Sc11Co4In9 (Cmmm) / r2SCAN+rVV10 / density: 6.17 g/cm³ / energy above competing phases: -2 meV/atom / cohesive energy: 4.26 eV/atom / states at Fermi level: 0.52 per eV per atom
CaNb3O6 (Immm), compare: elements / DFT (PBEsol) / volume in PBEsol: 11.96 Å³ per atom / formation energy in PBEsol: -2.712 eV per atom / largest moment on an atom in PBEsol: 0.00 μB
ScHf4N5 (R-3m) / r2SCAN+rVV10 / energy of formation: -2.06 eV per atom
cubic ZrP / r2SCAN meta-GGA / net moment: 0.00 μB per atom
Ti2GeSi3 (C2221), H_i center / r2SCAN meta-GGA / binding energy of one added H atom: -0.49 eV / volume that one added H atom takes up: 2.8 Å³ / change of the cell's net moment with one H atom added: 0.00 μB
(11-20)-oriented Cu3In2 surface (P-3m1) / the study of adsorption in the RPA (on RPBE's orbitals and structures) / energy of CO on one atom less that at its best other site, in the RPA: -0.04 eV
ZrCu2Si2 (I4/mmm) / RPBE / adsorption energy of H by RPBE: -0.06 eV / adsorption energy of N by RPBE: -0.72 eV / adsorption energy of H less that of N by RPBE: 0.66 eV
Zr3N2 (Fddd) / r2SCAN+rVV10 / energy of formation: -1.66 eV per atom
CeMg2Si2-type BaPd2As2 / r2SCAN meta-GGA / bulk modulus: 63 GPa
BaCu (P63/mmc) / vdW-DF3-opt2 / volume: 34.1 Å³ per atom
HfTi3CN3 (R3m) / r2SCAN meta-GGA / density: 7.64 g/cm³ / energy above competing phases: 56 meV/atom / cohesive energy: 6.99 eV/atom / states at Fermi level: 0.35 per eV per atom
B2Te3 (Imm2), spin-paired calculation / r2SCAN+rVV10 / volume: 22.4 Å³ per atom
RbHg(NO3)Cl2 (P63/mmc) / r2SCAN+rVV10 / mean electron mass: 1.21 electron masses
YCoO3 (Pnma) / r2SCAN+U / bulk modulus: 219 GPa
Gd3BiO4Br4 (Amm2) / an estimate of Ce³⁺'s light (r2SCAN+U ΔSCF and a learned potential's force constants) / estimated Stokes shift of Ce³⁺: 0.23 eV / estimated width of each of Ce³⁺'s two emission bands at 300 K: 194 meV
GeSe2 (P42/nmc) / HSE06+D3 / volume: 24.5 Å³ per atom